Calculated properties

Task: estimate the r2SCAN result for an O atom (bonded to 2 In, 1 Ga and 1 Zn; 3.46 Å from the defect) at an O vacancy holding one H (charge +1; as H on metal; the missing O was bonded to 2 In and 1 Ga; nearest metals In at 1.9 Å, In at 2.1 Å, Ga at 2.8 Å, Zn at 3.3 Å and Ga at 3.4 Å) in a-InGaZnO (In:Ga:Zn = 1:3:2) (remark: not checked against measurements; a learned potential made the glass; without the cell's charged background, about 0.2 eV higher per unit of positive charge; with the core hole its sign may differ).
Answer: initial-state O 1s binding-energy shift (relative to its element's mean in the defect-free film) 0.24 eV and initial-state O 1s binding-energy shift (relative to the same atom without the defect) 0.14 eV

Task: estimate the r2SCAN result for an O atom (bonded to 4 Ga; 3.99 Å from the defect) at interstitial H (charge +1; as a hydroxyl; nearest metals Ga at 2.3 Å, Ga at 2.4 Å, Ga at 2.7 Å, Ga at 2.7 Å and Ga at 3.0 Å) in am-Ga2O3 (remark: not checked against measurements; a learned potential made the glass; without the cell's charged background, about 0.2 eV higher per unit of positive charge; with the core hole its sign may differ).
Answer: initial-state O 1s binding-energy shift (relative to its element's mean in the defect-free film) 0.89 eV and initial-state O 1s binding-energy shift (relative to the same atom without the defect) 0.17 eV

Task: estimate the r2SCAN result for an O atom (bonded to 3 Ga; 3.07 Å from the defect) at interstitial H (charge +1; as a hydroxyl; nearest metals Ga at 2.4 Å, Ga at 2.4 Å, Ga at 2.6 Å, Ga at 2.9 Å and Ga at 2.9 Å) in amorphous gallium zinc oxide with an atomic Ga:Zn ratio of 2:1 (remark: not checked against measurements; a learned potential made the glass; includes a lasting rearrangement of the glass; without the cell's charged background, about 0.2 eV higher per unit of positive charge; with the core hole its sign may differ).
Answer: initial-state O 1s binding-energy shift (relative to its element's mean in the defect-free film) 0.60 eV and initial-state O 1s binding-energy shift (relative to the same atom without the defect) -0.07 eV

Q: What does r2SCAN give for an O atom (bonded to 2 In and 1 Ga; 3.84 Å from the defect) at an O vacancy (charge 0; the missing O was bonded to 2 In and 1 Ga; nearest metals In at 1.7 Å, In at 1.9 Å, Ga at 2.0 Å, In at 3.6 Å and In at 3.8 Å) in amorphous indium gallium oxide with an atomic In:Ga ratio of 2:1 (remark: not checked against measurements; a learned potential made the glass; with the core hole its sign may differ)?
A: The initial-state O 1s binding-energy shift (relative to its element's mean in the defect-free film) is 0.09 eV and the initial-state O 1s binding-energy shift (relative to the same atom without the defect) is 0.02 eV.

Task: estimate the r2SCAN result for an O atom (bonded to 4 In; 3.08 Å from the defect) at an O vacancy (charge 0; the missing O was bonded to 4 In; nearest metals In at 2.0 Å, In at 2.1 Å, In at 2.3 Å, In at 2.8 Å and In at 3.4 Å) in am-In2O3 (remark: not checked against measurements; a learned potential made the glass; the structure isn't a minimum in HSE06; it may ionize in a larger cell; with the core hole its sign may differ).
Answer: initial-state O 1s binding-energy shift (relative to its element's mean in the defect-free film) -0.02 eV and initial-state O 1s binding-energy shift (relative to the same atom without the defect) 0.29 eV

Task: estimate the r2SCAN result for an O atom (bonded to 1 In and 2 Zn; to 1 In and 3 Zn without the defect; 3.09 Å from the defect) at an O vacancy (charge +2; the missing O was bonded to 2 In and 2 Zn; nearest metals In at 2.3 Å, In at 2.6 Å, Zn at 2.7 Å, Zn at 3.0 Å and Zn at 3.1 Å) in a-InGaZnO (In:Ga:Zn = 2:1:3) (remark: not checked against measurements; a learned potential made the glass; without the cell's charged background, about 0.2 eV higher per unit of positive charge; with the core hole its sign may differ).
Answer: initial-state O 1s binding-energy shift (relative to its element's mean in the defect-free film) -0.23 eV and initial-state O 1s binding-energy shift (relative to the same atom without the defect) -0.07 eV

Q: What does r2SCAN give for an O atom (bonded to 3 In; 3.27 Å from the defect) at an O vacancy with one H 3.3 Å away (charge -1; as H on metal; the missing O was bonded to 3 In and 1 Zn; the metals nearest to the vacant site are In at 1.7 Å, In at 2.1 Å, In at 2.5 Å, In at 2.7 Å and Zn at 3.7 Å) in a-InGaZnO (In:Ga:Zn = 3:1:2) (remark: not checked against measurements; a learned potential made the glass; it may ionize in a larger cell; metals trap two of the electrons, and in HSE06 such forms are almost never as stable as charge +1; without the cell's charged background, about 0.2 eV higher per unit of positive charge; with the core hole its sign may differ)?
A: The initial-state O 1s binding-energy shift (relative to its element's mean in the defect-free film) is -0.76 eV and the initial-state O 1s binding-energy shift (relative to the same atom without the defect) is -0.10 eV.

Task: estimate the r2SCAN result for an O atom (bonded to 3 Ga; 3.11 Å from the defect) at interstitial H (charge -1; as a hydroxyl; nearest metals Ga at 2.3 Å, Ga at 2.5 Å, Ga at 2.6 Å, Ga at 2.7 Å and Ga at 2.9 Å) in amorphous indium gallium oxide with an atomic In:Ga ratio of 1:5 (remark: not checked against measurements; a learned potential made the glass; metals trap two of the electrons, and in HSE06 such forms are almost never as stable as charge +1; includes a lasting rearrangement of the glass; without the cell's charged background, about 0.2 eV higher per unit of positive charge; with the core hole its sign may differ).
Answer: initial-state O 1s binding-energy shift (relative to its element's mean in the defect-free film) -0.07 eV and initial-state O 1s binding-energy shift (relative to the same atom without the defect) -0.63 eV

Q: What does r2SCAN give for an O atom (bonded to 3 In and 1 Ga; 3.78 Å from the defect) at an O vacancy with one H 3.6 Å away (charge -1; as H on metal; the missing O was bonded to 2 In and 1 Zn; the metals nearest to the vacant site are In at 1.6 Å, In at 2.1 Å, In at 2.2 Å, Zn at 2.6 Å and Zn at 3.1 Å) in a-InGaZnO (In:Ga:Zn = 3:1:1) (remark: not checked against measurements; a learned potential made the glass; it may ionize in a larger cell; metals trap two of the electrons, and in HSE06 such forms are almost never as stable as charge +1; without the cell's charged background, about 0.2 eV higher per unit of positive charge; with the core hole its sign may differ)?
A: The initial-state O 1s binding-energy shift (relative to its element's mean in the defect-free film) is -0.01 eV and the initial-state O 1s binding-energy shift (relative to the same atom without the defect) is -0.16 eV.

Task: estimate the r2SCAN result for an O atom (bonded to 1 In and 3 Zn; 3.43 Å from the defect) at an O vacancy (charge +2; the missing O was bonded to 3 In and 1 Zn; nearest metals In at 2.3 Å, Zn at 2.4 Å, In at 2.7 Å, In at 2.8 Å and In at 3.0 Å) in amorphous indium zinc oxide with an atomic In:Zn ratio of 2:1 (remark: not checked against measurements; a learned potential made the glass; includes a lasting rearrangement of the glass; without the cell's charged background, about 0.2 eV higher per unit of positive charge; with the core hole its sign may differ).
Answer: initial-state O 1s binding-energy shift (relative to its element's mean in the defect-free film) 0.18 eV and initial-state O 1s binding-energy shift (relative to the same atom without the defect) 0.17 eV

Task: estimate the r2SCAN result for an O atom (bonded to 2 In and 1 Ga; to 2 In, 1 Ga and 1 Zn without the defect; 3.37 Å from the defect) at interstitial H (charge +1; as a hydroxyl; nearest metals Ga at 2.6 Å, Zn at 2.6 Å, In at 2.7 Å, In at 2.7 Å and In at 2.7 Å) in amorphous In-Ga-Zn oxide (In:Ga:Zn = 2:3:1) (remark: not checked against measurements; a learned potential made the glass; the structure isn't a minimum in HSE06; includes a lasting rearrangement of the glass; without the cell's charged background, about 0.2 eV higher per unit of positive charge; with the core hole its sign may differ).
Answer: initial-state O 1s binding-energy shift (relative to its element's mean in the defect-free film) -0.43 eV and initial-state O 1s binding-energy shift (relative to the same atom without the defect) -0.39 eV

Task: estimate the r2SCAN result for an O atom (bonded to 1 In and 2 Ga; 3.37 Å from the defect) at interstitial H (charge +1; as a hydroxyl; nearest metals Ga at 2.4 Å, Zn at 2.5 Å, In at 2.9 Å, Zn at 3.0 Å and Ga at 3.3 Å) in a-InGaZnO4 cooled at a rate of 3 × 10¹² K/s (remark: not checked against measurements; a learned potential made the glass; without the cell's charged background, about 0.2 eV higher per unit of positive charge; with the core hole its sign may differ).
Answer: initial-state O 1s binding-energy shift (relative to its element's mean in the defect-free film) -0.07 eV and initial-state O 1s binding-energy shift (relative to the same atom without the defect) 0.00 eV

Q: What does r2SCAN give for an O atom (bonded to 2 In and 2 Ga; 3.19 Å from the defect) at an O vacancy (charge +2; the missing O was bonded to 2 In and 1 Ga; nearest metals Ga at 2.2 Å, In at 2.5 Å, Ga at 2.5 Å, In at 2.9 Å and In at 3.5 Å) in amorphous In-Ga oxide (In:Ga = 1:2) (remark: not checked against measurements; a learned potential made the glass; without the cell's charged background, about 0.2 eV higher per unit of positive charge; with the core hole its sign may differ)?
A: The initial-state O 1s binding-energy shift (relative to its element's mean in the defect-free film) is 0.46 eV and the initial-state O 1s binding-energy shift (relative to the same atom without the defect) is 0.09 eV.

Q: What does r2SCAN give for an O atom (bonded to 4 Zn; 2.88 Å from the defect) at an O vacancy with one H 2.4 Å away (charge -1; as H on metal; the missing O was bonded to 4 Zn; the metals nearest to the vacant site are Zn at 1.6 Å, Zn at 1.6 Å, Zn at 1.8 Å, Zn at 2.3 Å and Zn at 3.2 Å) in amorphous Ga-Zn oxide (Ga:Zn = 1:5) (remark: not checked against measurements; a learned potential made the glass; the structure isn't a minimum in HSE06; it may ionize in a larger cell; metals trap two of the electrons, and in HSE06 such forms are almost never as stable as charge +1; without the cell's charged background, about 0.2 eV higher per unit of positive charge; with the core hole its sign may differ)?
A: The initial-state O 1s binding-energy shift (relative to its element's mean in the defect-free film) is 0.08 eV and the initial-state O 1s binding-energy shift (relative to the same atom without the defect) is 0.01 eV.

Q: What does r2SCAN give for an O atom (neighbours Ga at 1.85 Å (which has 4 O), Zn at 1.99 Å (3 O), Zn at 2.07 Å (3 O), Zn at 2.10 Å (4 O); 2.45 Å from the defect) at an O vacancy (charge 0; the missing O was bonded to 1 Ga and 3 Zn; nearest metals Ga at 1.4 Å, Zn at 1.7 Å, Zn at 1.7 Å, Zn at 2.3 Å and Zn at 3.3 Å) in a-InGaZnO (In:Ga:Zn = 1:1:2) (remark: not checked against measurements; a learned potential made the glass; with the core hole its sign may differ)?
A: The initial-state O 1s binding-energy shift (relative to its element's mean in the defect-free film) is 0.23 eV and the initial-state O 1s binding-energy shift (relative to the same atom without the defect) is 0.42 eV.

Task: estimate the r2SCAN result for an O atom (bonded to 1 In, 1 Ga and 1 Zn; 3.71 Å from the defect) at interstitial H (charge -1; as H on metal; nearest metals In at 1.8 Å, Ga at 1.9 Å, Ga at 2.3 Å, In at 2.6 Å and Ga at 3.7 Å) in a-InGaZnO (In:Ga:Zn = 3:2:1) (remark: not checked against measurements; a learned potential made the glass; usually not the lowest form at this charge; includes a lasting rearrangement of the glass; without the cell's charged background, about 0.2 eV higher per unit of positive charge; with the core hole its sign may differ).
Answer: initial-state O 1s binding-energy shift (relative to its element's mean in the defect-free film) -0.22 eV and initial-state O 1s binding-energy shift (relative to the same atom without the defect) -0.18 eV